Calculated properties

clean Ru(0001) surface, band of the symmetric Ru-C stretch of C bonded to two C and three Ru (mixed with the Ru-C stretch of CH bonded to two C and Ru; one mode per cell) at the reacting site after the step C5H5* → C5H4* + H* (earlier: Cp is adsorbed alone), 1.0 nm² cell by r²SCAN+rVV10 (remark: the product may have lower forms) -> bond length averaged over the stretching bonds 2.254 Å, k∥ (Cartesian, interatomic, along the bond) 3.8 eV/Å², contrib. of named motion to band 42 %
bare RuAl(110), surface Ru atom (bonded to H, 6 Al and 4 Ru, and to C of the adsorbate; 0.1 Å above the adsorbate-free surface's top heavy atom) beside intact adsorbed CoCp2, coverage 1.00 per nm² by r²SCAN on r²SCAN+rVV10 geometries (remark: partly dissociated, with a bond stretched by over 18%; may be in another magnetic state; at best metastable, as a reacted form is lower) -> ground-state Bader charge of Ru -1.56 e, final-state partial charge on Ru from Bader analysis, including the charge of the core hole -1.45 e
the reaction TiCpCl3* → TiCl3* + (Cp)* on Si-terminated C54-TiSi2(111) precovered with 3.3 (Cp) per nm², 1.82 nm² cell by RPBE//rev-vdW-DF2 (remark: only an estimate, as no saddle converged; the clean surface's cell may differ in width) -> change in transition-state energy from the clean surface, with both energies relative to the gas 1.54 eV
α-cristobalite SiO2(101) with 4.9 single silanols per nm², band of the bend of OH bonded to Al (the higher in wavenumber of 2 such; one mode per cell) at the reacting site before the step Al-O-H* + Hf(NMe2)4 → Al-O-Hf(NMe2)3* + HNMe2 (earlier: AlMe3 monomer binds at O-H and loses Me as CH4, then H2O replaces the grafted group's Me with OH, releasing CH4 (twice)), 1.6 nm² cell by r²SCAN+rVV10 (remark: not checked against measurements; less sure, as it couples to atoms that were held) -> out-of-plane IR intensity per cell 0.1 km/mol
InF₃ surface with (011̄2) orientation, ligand transfer F* + SiCl4 → Cl* + SiFCl3, which hands Cl to a top In atom (originally bonded to 6 F), 1.17 nm² cell by RPBE//r²SCAN+rVV10 (remark: r2SCAN+rVV10 missed its lab check on barriers; a more strongly bound state lies off this path) -> overall barrier including desorption (largest rise from any state to a later one) 0.91 eV
NbSi2 (P6222), free-standing 1.32 nm thick (0001) film, 6 atomic layers by PBEsol + non-self-consistent spin-orbit coupling on rescaled r²SCAN geometries -> N(EF) 0.661 states/(eV atom)
AlN(0001) with 75% F coverage relative to the top-layer Al sites, surface Al atom (bonded to 3 N and F; 1.8 Å below the adsorbate-free surface's top heavy atom) beside intact adsorbed BCl3, coverage 1.00 per nm² by r²SCAN on r²SCAN+rVV10 geometries (remark: the slab has an unscreened polarization field; a bond of the surface opens) -> ground-state Bader charge of Al 2.42 e, final-state partial charge on Al from Bader analysis, including the charge of the core hole 2.68 e
SiCl₂I* → SiCl₂* + I* on Si/Ti-terminated Ti₅Si₃(0001) by RPBE//rev-vdW-DF2 (remark: not checked against measurements; the program warned about an electronic state) -> ΔrE for separately adsorbed species -1.32 eV
BF₃ adsorbed on monolayer WSe₂ (freestanding), coverage 0.66 per nm², intact by r²SCAN+rVV10 (remark: not checked against measurements) -> ΔE_ads (negative means binding) -0.25 eV
a free-standing (101) film of 4 cation layers cut from polar orthorhombic (Pca21) ZrO2, polar axis c, with 3 H2O taken up on each face and 1 × (H⁺ taken off on the positive face and H⁺ added on the negative face) per 37 Å² cell by HSE06 on r²SCAN+rVV10 geometries (remark: not checked against measurements; the bare film is only metastable) -> H₂O adsorption energy per cell relative to the bare film (negative = favorable) -7.675 eV
clean Mo(110) surface, band of the in-plane vibration of H bonded to three Mo (mixed with the up-and-down vibration of H bonded to three Mo; the higher in wavenumber of 2 such; one mode per cell) at the reacting site after the step H2O → OH* + H* (H2O dissociates at a bond to H), 1.1 nm² cell by rev-vdW-DF2 (remark: not checked against measurements; the product may have lower forms) -> out-of-plane IR intensity per cell 0.2 km/mol
magnesium oxide (MgO) (Fm3̄m, No. 225), defect pair of a B-for-Mg substitution and a N-for-O substitution (BMg–NO), charge -1, spin 1/2, about Cs symmetry, nucleus: O with 6 Mg at 2.02 to 2.12 Å, 4.02 Å from the atom with the most spin by r²SCAN on HSE06 geometries (remark: this charge is never the stable one; in a test radical the isotropic part was over 25% off the all-electron value) -> Fermi contact hyperfine coupling a_iso of ¹⁷O -8.61 MHz, electron–nuclear dipolar coupling constant T for ¹⁷O (A∥ = A_iso + 2T) -0.57 MHz
4H-silicon carbide, defect pair of a Mg-for-Si substitution and a Mg-for-Si substitution (MgSi–MgSi), 4H polytype, charge 0, spin 2, on the hexagonal site of Si and the quasi-cubic site of Si, about C1 symmetry, nucleus: C with 3 Si at 1.84 to 1.86 Å and 1 Mg at 2.15 Å, 3.47 Å from the atom with the most spin, mean of 3 alike by HSE06 (remark: a state with opposed spins is lower; the ground state is unsure) -> smallest-magnitude principal component of the carbon-13 HFC tensor -1.10 MHz, intermediate-magnitude principal value of the ¹³C hyperfine tensor -1.40 MHz, ¹³C hyperfine principal value Azz (largest in magnitude) 34.4 MHz, core spin-polarisation contribution to the ¹³C Fermi contact term -14.0 MHz
gas-phase reaction HfCpMe3 → HfCpMe2 + Me by PBE0-D3(BJ) (remark: not checked against measurements) -> entropy of reaction at 298 K and 1 bar 158 J/(mol K)
shorted ferroelectric capacitor with P4mm PbZr₀.₅Ti₀.₅O₃(001) meeting the terminal Rh plane of RhAl(001) at both interfaces, 16 cation planes thick, ending in (Zr,Ti)O2 below and PbO above, ordered alloy, CsCl-type RhAl strained to fit the film, abrupt single-domain model, polarized toward the top interface by PBEsol on r²SCAN+rVV10 geometries (remark: not checked against measurements; the electrode is strained by up to 5.2%) -> internal electric field along the film normal (positive along the polarization) -1.4 MV/cm
In-Ga-Zn oxide (amorphous, 2:1:1 metal atomic ratio), O atom (bonded to 2 In and 2 Zn; 3.19 Å from the defect) at interstitial H (charge +1; as a hydroxyl; nearest metals Zn at 2.5 Å, In at 2.5 Å, Ga at 2.7 Å, In at 2.7 Å and In at 2.9 Å) by LAK on r²SCAN geometries (remark: such values missed their lab check; a learned potential made the glass; includes a lasting rearrangement of the glass) -> ¹⁷O quadrupole coupling constant (C_Q) 2.15 MHz
lone H atom on free-standing monolayer h-BN with a four-atom defect hole consisting of one N site and its three neighbouring sites, where it lands by rev-vdW-DF2 on r²SCAN+rVV10 geometries (remark: bonds of the sheet break open) -> total magnetization 1 Bohr magnetons
the reaction AlH3(N(CH3)3)* → AlH2(N(CH3)3)* + H* on Al-terminated Al3Ti(110) precovered with 15.0 F per nm², 1.4 nm² cell by RPBE//rev-vdW-DF2 (remark: the layer has a lower arrangement that the search missed; the barrier may be far too high, as the path may not begin at the reactant's lowest pose; the surface itself rearranges; counts from the reactant's rearranged layer; the top may be too high, as its layer is in a higher form than the reactant's; may include a further rebuilding of the surface; it binds differently on the clean surface) -> change in transition-state energy from the clean surface, with both energies relative to the gas 1.77 eV
clean m-HfO₂(1̄11), one impact of a neutral 25 eV Br atom, incident along the normal, aimed at a point 0.1 Å from the highest Hf atom, on a line that passes 1.69 Å from O at the top and 0.10 Å from Hf 0.9 Å below the top, slab at 0 K by RPBE molecular dynamics (remark: not checked against measurements; one trajectory, not a mean) -> number of the slab's bonds left broken between the atoms that remain, after relaxing 3, number of bonds formed anew between the slab's remaining atoms, relaxed structure 3
amorphous In-Zn-O with In:Zn = 2:1, Zn atom (bonded to 4 O; 3.96 Å from the defect) at an O vacancy holding one H (charge -1; as H on metal; the missing O was bonded to 2 In and 1 Zn; nearest metals In at 1.4 Å, In at 2.0 Å, Zn at 3.1 Å, Zn at 3.2 Å and In at 3.7 Å) by r2SCAN (remark: not checked against measurements; a learned potential made the glass; metals trap two of the electrons, and in HSE06 such forms are almost never as stable as charge +1; includes a lasting rearrangement of the glass; without the cell's charged background, about 0.2 eV higher per unit of positive charge; with the core hole its sign may differ) -> Zn 1s XPS binding energy shift (initial-state approximation) referenced to the mean of all Zn sites in the defect-free film 0.22 eV, initial-state ΔBE(Zn 1s) vs. the same atom without the defect 0.14 eV
Pca2_1 ZrO₂ (010) slab in vacuum (6 cation layers), polar axis c, 2×1 cell, bare, doped with 1 Sr for Zr and 1 O vacancy per 54 Å² cell, dopants in the outermost cation layer by one-shot HSE06 on r²SCAN+rVV10 orbitals and geometries (remark: not checked against measurements; the k-mesh can miss a band edge) -> E_vac − E_VBM at the surface closest to the dopants 7.37 eV, IP (far surface) 8.76 eV, surface electron affinity on the side of the slab closer to the dopants 2.13 eV, surface electron affinity on the side of the slab furthest from the dopant atoms 3.53 eV, calculated bandgap (counting any surface states) 5.24 eV
SiClF₂CH₃ + HF → SiClF₃ + CH₄ (gas-phase protonolysis) by ωB97X-D3(BJ) -> d(Si-C) for the reacting bond of reactant 1 1.83 Å, Mayer bond order in reactant 1 of the Si–C bond involved in the reaction 1.17, Hirshfeld partial charge on the Si atom of the first reactant 0.51 e, d(H–F) of the reacting bond in the second reactant 0.93 Å, MBO of the reacting H–F bond in reactant 2 0.97
clean Rh(111) surface, band of the wag of CH2 bonded to C and two Rh (one mode per cell) at the reacting site before the step Et* + H* → C2H6 (earlier: C2H6 dissociates at a bond to H), 1.0 nm² cell by r²SCAN+rVV10 (remark: such values missed their lab check in r2SCAN+rVV10) -> ν̃_harm 1225 cm^-1, harmonic frequency ω of the deuterated analog (D for H) 982 cm^-1
InGaZnO₄ quenched into the amorphous state at 3 K ps⁻¹, Ga atom (bonded to 4 O; 1.83 Å from the defect) at an O vacancy with one H 4.4 Å away (charge +1; as H on metal; the missing O was bonded to 2 Ga and 1 Zn; the metals nearest to the vacant site are Ga at 1.8 Å, Ga at 2.0 Å, Zn at 2.7 Å, Zn at 2.9 Å and Zn at 3.2 Å) by r2SCAN (remark: not checked against measurements; a learned potential made the glass; without the cell's charged background, about 0.2 eV higher per unit of positive charge; with the core hole its sign may differ) -> Ga 1s XPS binding energy shift (initial-state approximation) referenced to the mean of all Ga sites in the defect-free film 0.34 eV, initial-state ΔBE(Ga 1s) vs. the same atom without the defect 0.41 eV